DFT results

ZrTi2O (Cc), neutral O-site vacancy (VO), O-rich limit by DFT-r2SCAN -> formation energy 6.06 eV